Calculated properties

When Ag<sub>W</sub> in tungstenite (WS<sub>2</sub>) in P6<sub>3</sub>/mmc is calculated with r2SCAN+rVV10 with HSE06 band edges (remark: less sure for a partly filled d or f shell), the E(0/+) - E<sub>VBM</sub> is 0.14 eV, the E<sub>CBM</sub> - E(0/+) is 1.44 eV, the E(-/0) - E<sub>VBM</sub> is 0.55 eV and the E<sub>CBM</sub> - E(-/0) is 1.03 eV. When one Ne atom in a-TiO<sub>2</sub> (at the top of the barrier for crossing a ring of 5 Ti and 5 O at one periodic cell's bottleneck, centred 1.34 Å from the nearest atom of the undisturbed structure, closest gas–glass contact Ne–O 2.27 Å) is calculated with r2SCAN+rVV10 (remark: a learned potential made the glass; bonds of the glass change; the top is approximate, as no saddle converged), the Bader effective charge of neon is -0.06 e, the maximum displacement magnitude among the glass matrix atoms is 0.95 angstrom and the strain energy stored in the glass is 1.21 eV. When an In atom (neighbours O at 2.09, 2.11, 2.14, 2.20, 2.23 and 2.37 Å; nearest metal In at 3.02 Å; 4.89 Å from the defect) at an O vacancy (charge +1; the missing O was bonded to 1 Ga and 2 Zn; nearest metals Zn at 1.8 Å, Zn at 2.6 Å, Ga at 3.5 Å, Zn at 3.6 Å and Zn at 3.6 Å) in amorphous InGaZnO4 is calculated with LAK on r2SCAN geometries (remark: a learned potential made the glass; it may ionize in a larger cell; this form is never the stable one in HSE06), the s-projected atomic spin population (PAW sphere) is 0.001 electrons, the p spin population ρ<sub>p</sub> inside the atom's PAW sphere is 0.001 electrons and the n<sub>d</sub>↑ − n<sub>d</sub>↓ in the atom's PAW sphere is 0.000 electrons. We ran r2SCAN+rVV10 on Gd-substituted wurtzite Al<sub>0.83</sub>Sc<sub>0.17</sub>N (8.33% cation-site substitution) (stress-free, Al<sub>36</sub>Sc<sub>8</sub>Gd<sub>4</sub>N<sub>48</sub> SQS supercell, one configuration) and found that its mean in-plane Born effective charge of N (plane normal to c) is -2.72 e and its Z*<sub>33</sub>(N), mean, with axis 3 along c is -2.88 e. We ran r2SCAN with spin–orbit coupling on SnPtSr in Pnma (r2SCAN-relaxed structure, b < a < c) and found that its G/A (ballistic) across (111) is 0.321 ×10¹⁵ S/m². We ran transition-state theory on ωB97M-V//r2SCAN+rVV10 on the reaction N-H* + Ru(C6H6)(chd) → N-Ru(chd)(C6H6·H)* (Ru(C6H6)(chd) = (benzene)(1,3-cyclohexadiene)ruthenium) on non-crystalline Si<sub>3</sub>N<sub>4</sub> with 4.3 surface NH<sub>2</sub> and 4.3 surface NH per square nanometer (1.16 nm² periodic slab, gas held at 10 Pa) (remark: r2SCAN+rVV10 missed its lab check on sticking probabilities; a lower path may exist; its edge-sharing tetrahedra may be unusually reactive; one patch of a glass that a learned potential made; the product can fall back, so it assumes a further step that takes 1 s; the slab has a lower form; with estimated vibrations) and found that its log10 of the net rate per site in s⁻¹ at 150 °C, ignoring competing reactions is -26.1, its log10 of the net rate per site in s⁻¹ at 250 °C, ignoring competing reactions is -24.1, its log10 of the net rate per site in s⁻¹ at 350 °C, ignoring competing reactions is -22.7 and its log10 of the net rate per site in s⁻¹ at 450 °C, ignoring competing reactions is -21.6. When the reaction RhCl3* + Si* → RhCl2* + SiCl* on Si-terminated MnP-type RhSi(011) (axes b < a < c) is calculated with harmonic transition-state theory on optB88-vdW//rev-vdW-DF2 (remark: the same calculation in rev-vdW-DF2 missed its lab check on barriers; the saddle has no imaginary mode on a rigid slab; the barrier may be too low, as DFT didn't follow the whole path), the log10 of the forward rate constant in site⁻¹ s⁻¹ at 200 °C and unit coverages is 10.2, the log10 of the forward rate constant in site⁻¹ s⁻¹ at 300 °C and unit coverages is 10.6, the log10 of the forward rate constant in site⁻¹ s⁻¹ at 400 °C and unit coverages is 10.9 and the log10 of the backward rate constant in site⁻¹ s⁻¹ at 300 °C and unit coverages is 6.4. When a Ga atom (neighbours O at 1.85, 1.85 and 1.89 Å; nearest metal Ga at 2.82 Å; 1.41 Å from the defect) with the most spin in its sphere at an O vacancy holding one H (charge 0; as H on metal; the missing O was bonded to 3 Ga; nearest metals Ga at 1.4 Å, Ga at 1.8 Å, Ga at 2.6 Å, Ga at 3.4 Å and Ga at 3.5 Å) in amorphous Ga2O3 is calculated with r²SCAN (remark: a learned potential made the glass; this form is never the stable one in HSE06), the s-projected atomic spin population (PAW sphere) is 0.112 electrons, the p spin population ρ<sub>p</sub> inside the atom's PAW sphere is 0.108 electrons and the n<sub>d</sub>↑ − n<sub>d</sub>↓ in the atom's PAW sphere is 0.008 electrons. When the elementary step cyclo[C(CHCH)CHCHCHCHCH]* → cyclo[C(CHC)CHCHCHCHCH]* + H* on the Mo(111) surface is calculated with harmonic transition-state theory on optB88-vdW//rev-vdW-DF2 (remark: the same calculation in rev-vdW-DF2 missed its lab check on barriers), the log10 k<sub>fwd</sub> (s⁻¹) at 200 °C is 8.8, the log10 k<sub>fwd</sub> (s⁻¹) at 300 °C is 9.6, the log10 k<sub>fwd</sub> (s⁻¹) at 400 °C is 10.1 and the log10 of the backward rate constant in site⁻¹ s⁻¹ at 300 °C and unit coverages is 4.0. When the uncharged aqueous species [Ru(C<sub>2</sub>O<sub>4</sub>)(OH)(H<sub>2</sub>O)<sub>3</sub>] (octahedral, doublet, ligand bound by 2 carboxyl O; ligand, in any protonation state: oxalate) is calculated with B3LYP-D4/C-PCM with no outer waters, the shortest ruthenium–carboxyl oxygen bond length is 2.026 angstrom, the Ru–O(ligand carboxyl) bond length (max.) is 2.037 angstrom, the d(Ru–OH) is 1.929 angstrom, the d<sub>min</sub>(Ru–OH2) is 2.119 angstrom and the longest Ru–water bond distance is 2.133 angstrom. When gaseous CH3CH(CH3)NHCCH (10 Pa in N<sub>2</sub> diluent (100 Pa)) is calculated with unimolecular rate theory on CCSD(T)//PBE0-D3(BJ) (remark: the same calculation in ωB97M-V missed its lab check on main-group rates; faster routes may be missing), the decadic logarithm of the maximum total rate coefficient for single-step unimolecular decomposition in s⁻¹ at 100 °C is -20.6, the decadic logarithm of the maximum total rate coefficient for single-step unimolecular decomposition in s⁻¹ at 200 °C is -12.0, the decadic logarithm of the maximum total rate coefficient for single-step unimolecular decomposition in s⁻¹ at 300 °C is -6.5, the decadic logarithm of the maximum total rate coefficient for single-step unimolecular decomposition in s⁻¹ at 400 °C is -2.6 and the temperature giving an upper bound of 0.01 s⁻¹ on the total first-order rate constant for one-step unimolecular decomposition is 420 °C. When the reaction Hthd → thd* + H* (by O-H scission; Hthd = 2,2,6,6-tetramethyl-3,5-heptanedione (enol)) on amorphous HfO<sub>2</sub> surface with an OH density of 6.7 nm⁻² (2.39 nm² periodic slab, gas held at 10 Pa) is calculated with transition-state theory on HSE06-D3(BJ)//r2SCAN+rVV10 (remark: r2SCAN+rVV10 missed its lab check on sticking probabilities; a lower path may exist; an unconfirmed saddle; one patch of a glass that a learned potential made; other bonds change too; the product can fall back, so it assumes a further step that takes 1 s; with estimated vibrations), the log10 of the net rate per site in s⁻¹ at 150 °C, ignoring competing reactions is 0.6, the log10 of the net rate per site in s⁻¹ at 250 °C, ignoring competing reactions is 0.5, the log10 of the net rate per site in s⁻¹ at 350 °C, ignoring competing reactions is -0.6 and the log10 of the net rate per site in s⁻¹ at 450 °C, ignoring competing reactions is -2.5.